Crystal	Symmetry	Case	Method	Remark	Result
Zr4NiP	P4/mcc	(101) surface, 4.1 Å film	r²SCAN	-	WF 3.52 eV
SrInAlTe4	P4/nbm	-	PET-OMat-S (machine-learned potential)	-	atomic volume 36.3 Å³ per atom
SnCd2SiAs4	I-4, no. 82	Ta_Sn center, 1-in-4 replacement	r²SCAN	-	net spin magnetization integrated over the cell 1 μB; largest single-site spin moment (m_max) 0.621 μB
AgPt4	-	(101)-cut slab, approximately 10 Å thick, {531} in cubic notation, with rhodium replacing the outermost platinum	GGA-PBEsol	doubtful	magnetic moment per atom 0.04 μ_B/atom
FeCu3PtPd4	Fmm2	-	GGA-PBEsol	-	atomic volume 13.3 Å³ per atom
orthorhombic strontium tin oxide	Pnma, no. 62	Bi_Sn center, 1-in-8 replacement	LDA	doubtful: the moment doesn't fit the electron count, so bands are partly filled on this k-mesh	net spin magnetization integrated over the cell 0.896 μB; largest single-site spin moment (m_max) 0.147 μB
alpha-silver vanadium trioxide (001)	C2/c, no. 15	10.6 Å thick film	GGA-PBEsol	-	surface energy 0.41 J m-2
Al2FeRu	Fm-3m, no. 225	Ge_Al center, 1-in-16 replacement	GGA-PBEsol	-	substitution energy E_sub 0.27 eV
Ta7Mo	I4/mmm	(100) surface, 4.6 Å film	GGA-PBEsol	-	surface energy 2.70 J m-2
ZnCd2BeTe4	Cm, no. 8	-	r²SCAN	-	atomic volume 30.3 Å³ per atom
AlInZrHf	P4mm, no. 99	Ge_Al center, 1-in-8 replacement	HSE	-	mean density of states in a window of roughly ±0.4 eV centred on EF 0.513 states/eV per atom
CrWN2	Cm	Ni substituting for Cr, 1 in 8	GGA-PBEsol	-	mean density of states in a window of roughly ±0.4 eV centred on EF 0.408 states/eV per atom; spin polarization near the Fermi level -1.36 %; net spin magnetization integrated over the cell 2.713 μB; largest single-site spin moment (m_max) 2.140 μB
MnRb2I6	Fm-3m, no. 225	-	HSE	-	largest single-site spin moment (m_max) 4.152 μB
ordered ZnSe0.4Te0.6 (100)	Imm2, no. 44	6.3 Å thick film	LDA	doubtful: it includes the strain energy of another functional's geometry	surface energy 0.53 J m-2
IrFeHf2	P4/mmm, no. 123	Fe_Ir× center, 32-atom simulation cell	GGA-PBEsol	-	mean density of states in a window of roughly ±0.4 eV centred on EF 0.623 states/eV per atom; spin polarization near the Fermi level 33.31 %; largest single-site spin moment (m_max) 0.968 μB
Ti10Si7	P-31m, no. 162	O_i× center, supercell of 34 atoms, under silicon-rich conditions	GGA-PBEsol	-	E_form -4.42 eV